half-Heusler LuPtSb (space group F-43m) was studied in r²SCAN, where its net magnetization equals 0.00 μB/atom.
Within r²SCAN+rVV10, calcite-type BaCO₃ is found to have a net magnetization of 0.00 μB/atom.
PdBi2 (space group I4/mmm) was studied in r²SCAN+rVV10, where its net magnetization equals 0.00 μB/atom.
La2C2I (space group P3121) was studied in GGA-PBEsol, where its net magnetization equals 0.00 μB/atom.
Within r²SCAN, Li₂Sr₃Hf₈N₁₂ (space group R3̄m) is found to have a net magnetization of 0.00 μB/atom.
NaOH (space group Pmn2₁) was studied in r²SCAN, where its net magnetization equals 0.00 μB/atom.
TlZr₃Se₄ (space group P6̄m2) was studied in GGA-PBEsol, where its net magnetization equals 0.00 μB/atom.
LiRhPdGe (space group Pnma) was studied in r²SCAN, where its net magnetization equals 0.00 μB/atom.
NaAgIn₄Pb (space group P4/mmm) was studied in r²SCAN+rVV10, where its net magnetization equals 0.00 μB/atom.
Within r²SCAN+rVV10, ZnGeBr₂F₂ (space group C2) is found to have a net magnetization of 0.00 μB/atom.
Na₂Hg (space group P6/mmm) was studied in r²SCAN, where its net magnetization equals 0.00 μB/atom.
Within r²SCAN, Ti₂V₂BeC₄ (space group P3m1) is found to have a net magnetization of 0.00 μB/atom.
Within r²SCAN, ZrTl (space group P4/mmm) is found to have a net magnetization of 0.00 μB/atom.
BaZn₂Sb₂ (space group I4/mmm) was studied in r²SCAN+rVV10, where its net magnetization equals 0.00 μB/atom.
PdBi (space group P6₃/mmc) was studied in r²SCAN+rVV10, where its net magnetization equals 0.00 μB/atom.
Within r²SCAN, CuRh₂Se₄ (space group Fd3̄m) is found to have a net magnetization of 0.00 μB/atom.